DFT results

Compound, Space group, System, Functional, Lowest optical-branch frequency at the BZ center (negative for an imaginary mode) [cm-1]
CuCrSe2, R3m, at 15 GPa, GGA-PBEsol, 103.6
LiTiIrSn, F-43m, -, LDA, 180.8